Simulation summary

We ran strained cells' stresses (r2SCAN+rVV10) on MgGa2GeSb4 (I-42m) (temperature: 600, bands: hse06, carriers: electrons, doping: 19) and found that its longitudinal modulus M passed to AMSET is 86 GPa. We ran strained cells' stresses (r2SCAN) on Be$_{2}$AsN$_{3}$ (Imm2) (temperature: 300, bands: hse06, carriers: holes, doping: 19) and found that its longitudinal modulus M passed to AMSET is 427 GPa. We ran strained cells' stresses (r2SCAN) on Cs$_{4}$CdGa$_{12}$Sb$_{6}$P$_{4}$ (I-43m) (temperature: 900, bands: hse06, carriers: electrons, doping: 19) and found that its longitudinal modulus M passed to AMSET is 107 GPa. When Cu$_{3}$PSe$_{3}$S (Cm) is calculated with strained cells' stresses (r2SCAN), the longitudinal modulus M passed to AMSET is 118 GPa. When ordered Cd$_{0.5}$Zn$_{0.5}$Sb$_{2}$ (P2$_{1}$/c) is calculated with strained cells' stresses (r2SCAN+rVV10), the longitudinal modulus M passed to AMSET is 69 GPa. We ran strained cells' stresses (r2SCAN+U) on TlCuO (I4/m) and found that its longitudinal modulus M passed to AMSET is 35 GPa. We ran strained cells' stresses (r2SCAN+rVV10) on NaBiTe$_{2}$ (Fd-3m) (temperature: 600, bands: hse06, carriers: holes, doping: 19) and found that its longitudinal modulus M passed to AMSET is 60 GPa. When Sr$_{2}$GeI$_{2}$ (P2$_{1}$/m) (temperature: 600, bands: hse06, carriers: holes, doping: 19) is calculated with strained cells' stresses (r2SCAN+rVV10), the longitudinal modulus M passed to AMSET is 48 GPa. We ran strained cells' stresses (r2SCAN) on Ag$_{2}$HgSiTe$_{4}$ (I-4) (temperature: 300, bands: hse06, carriers: electrons, doping: 19) and found that its longitudinal modulus M passed to AMSET is 63 GPa. When ordered CdAs$_{0.25}$P$_{0.75}$ (P2$_{1}$) (temperature: 600, bands: hse06, carriers: holes, doping: 19) is calculated with strained cells' stresses (r2SCAN+rVV10), the longitudinal modulus M passed to AMSET is 111 GPa. We ran strained cells' stresses (r2SCAN) on Mg17HgSi9 (R3) (temperature: 300, bands: hse06, carriers: holes, doping: 19) and found that its longitudinal modulus M passed to AMSET is 124 GPa. When ordered In$_{0.4}$Al$_{0.6}$Sb (C2) (temperature: 300, bands: hse06, carriers: electrons, doping: 19) is calculated with strained cells' stresses (r2SCAN+rVV10), the longitudinal modulus M passed to AMSET is 90 GPa.